DFT results

Within PBEsol ΔSCF on r2SCAN+rVV10 geometries, a surface Ti atom (bonded to 5 N, and to Zn of the adsorbate; level with the adsorbate-free surface's top heavy atom; one of 2 alike) beside the adsorbed product of the step ZnEt2 → ZnEt* + Et* on bare TiN(100) surface (coverage = 0.86/nm2) (remark: its lab check passed, but had no case like this; its calibration, in a metal, may not carry over; the product may have lower forms) is found to have a Ti 2p3/2 binding energy (referenced to the Fermi level, calibrated to one measured line) of 454.69 eV. A pair made of N on a lattice site and Sn on a lattice site in elemental silicon (net magnetization 0 μB (q = +1), 1 μB (q = 0)) was studied in HSE (remark: such values missed their lab check), where its emission FWHM at 0 K for electron capture in charge state +1 equals 0.05 eV and its FWHM at 0 K of the luminescence from hole capture by a centre of charge 0 equals 0.20 eV.